DFT (r2SCAN) predicts that HfBeSr2S5 [Cmc21] has an enthalpy of formation of -1.94 eV/atom.
DFT (r2SCAN) predicts that AgCu3Sr2Ge4 [P-4m2] has a width of the hyperbolic frequency range of 0.00 eV and a mean ε2 over 800–2500 nm (interband only, no Drude term) of 30.
DFT (r2SCAN) gives LaScAg2Sn2 [P3m1] a calculated SOC-corrected band gap of 0.00 eV.
GW (G₀W₀@r²SCAN) gives β-BaHfP2O8 a calculated E_g^dir of 7.81 eV, a renormalisation factor Z at the valence-band maximum of 0.79, a CBM quasiparticle weight Z of 0.85, a calculated SOC-corrected band gap of 7.70 eV and a calculated min. direct gap (incl. SOC) of 7.76 eV.
hybrid DFT (HSE06) gives La2Pd2AsP [P-6m2] a calculated bandgap of 0.00 eV.
DFT (r2SCAN) gives AlNa3O3 [P21/c] an aluminum 3p occupation number per atom of 0.8, an occupied Al 3p band center relative to the valence band maximum of -2.47 eV, an oxygen 2p occupation number per atom of 5.3 and an occupied O 2p band center relative to the valence band maximum of -1.44 eV.
DFT (r2SCAN) gives Ti2Te [C2/m] a single-crystal elastic constant C44 of 57.1 GPa, a single-crystal elastic constant C55 of 26.6 GPa, a single-crystal elastic constant C66 of 63.7 GPa, a single-crystal elastic constant C15 of -0.8 GPa, a single-crystal elastic constant C25 of 5.2 GPa and a single-crystal elastic constant C35 of -3.9 GPa.
DFT (r2SCAN) gives UAs [Pm-3m] a band center ε_4p − E_F of occupied As states of -2.72 eV.
r²SCAN+rVV10 gives TiCoCsSe3 [P21/m] an average QTAIM charge of Cs of 0.79 e, an average QTAIM charge of Co of 0.49 e, an average QTAIM charge of Ti of 1.69 e and an average QTAIM charge of Se of -0.99 e.
DFT (r2SCAN) gives the 193Ir Mössbauer parameters of In8Ir4Sr [I4/mmm] an isomeric shift of iridium referred to Ir metal of -1.25 mm/s.
DFT (r2SCAN) gives Li3Ca2US6 [C2/m] a nearest-neighbour Li–S distance of 2.59 Å, a nearest-neighbour U–S distance of 2.62 Å and a nearest-neighbour Ca–S distance of 2.80 Å.
r²SCAN+rVV10 shifted to the HSE06 gap gives SnAu2SrSe4 [I222] a RI at 589 nm (along a) of 3.39, a n (E ∥ b, λ = 589 nm) of 2.88 and a real part of the refractive index for E ∥ c at 589 nm of 3.39.
DFT (r2SCAN) gives AuAg2Sr6 [P21/c] a calculated SOC-corrected band gap of 0.00 eV.
r²SCAN+rVV10 gives FeOCl-type zirconium chloronitride a shear modulus of elasticity of 32.8 GPa, a Young's modulus E of 79.1 GPa, a Poisson's ratio (μ) of 0.20, a theoretical density of 3.96 g/cm3, a bulk modulus of 26.6 GPa and an elastic anisotropy index Aᵁ of 6.2.
r²SCAN+rVV10 gives C3H9N3O3 [P-1] a single-crystal elastic constant C24 of 0.6 GPa, a single-crystal elastic constant C25 of -0.6 GPa, a single-crystal elastic constant C26 of -4.0 GPa, a single-crystal elastic constant C34 of 0.7 GPa, a single-crystal elastic constant C35 of 0.7 GPa and a single-crystal elastic constant C36 of 2.0 GPa.
r²SCAN+rVV10 gives Bi4AgY2 [P-4m2] a ratio of absorption cross-section to particle volume for a small sphere suspended in water at wavelengths of 400 to 700 nm of 16 μm²/μm³ and a ratio of absorption cross-section to particle volume for a small sphere suspended in water at wavelengths of 700 to 1350 nm of 6.1 μm²/μm³.
DFT (r2SCAN) gives In3Pt2Sr3 [C2/m] an interband imaginary permittivity ε″ at 0.5 eV of 71, an interband imaginary permittivity ε″ at 0.75 eV of 46, an interband imaginary permittivity ε″ at 1 eV of 35, an interband imaginary permittivity ε″ at 1.25 eV of 23, an interband imaginary permittivity ε″ at 1.5 eV of 17 and an interband imaginary permittivity ε″ at 2 eV of 10.
r²SCAN shifted to the HSE06 gap predicts that Mo3MgS4 [P-1] has a calculated absorption onset relative to the band gap of 0.20 eV, an absorption threshold for vertical transitions at α = 10 μm⁻¹ of 2.33 eV, a direct contribution to the absorption coefficient at 589 nm of 1.6 per μm and a photovoltaic efficiency limit of a 0.5 μm film from direct optical transitions of 19.2 %.
DFT (r2SCAN) predicts that the 119Sn Mössbauer parameters of SnAl3Cu4La2 [P-4m2] has a Sn IS vs. CaSnO3 or SnO2 of 1.66 mm/s, a Sn Mössbauer ΔE_Q of 1.00 mm/s, a tin electric field gradient (V_zz) of -12.1 ×10²¹ V/m² and an asymmetry parameter η of the Sn EFG tensor of 0.00.
DFT (r2SCAN) gives Cu4Tm3Ge4 [Immm] a single-crystal elastic constant C44 of 74.3 GPa, a single-crystal elastic constant C55 of 71.8 GPa and a single-crystal elastic constant C66 of 93.9 GPa.
DFT (r2SCAN) gives NpBi2TlO8 [C2/m] an enthalpy of formation of -1.65 eV/atom.
DFT (r2SCAN) predicts that Sn6Nb6La [Immm] has a lanthanum electric field gradient (V_zz) of -4.70 ×10²¹ V/m², an asymmetry parameter η of the La EFG tensor of 0.48, an absolute value of the nuclear quadrupole coupling constant of lanthanum of 23.4 MHz and a highest NQR transition frequency for La of 4.90 MHz.
r²SCAN+rVV10 gives Y3La5Te8 [R-3m] a density of states at the Fermi level with spin-orbit coupling of 0.62 per eV per atom.
DFT (r2SCAN) gives Ag2SiSe3 [P21/c] a single-crystal elastic constant C46 of 1.5 GPa.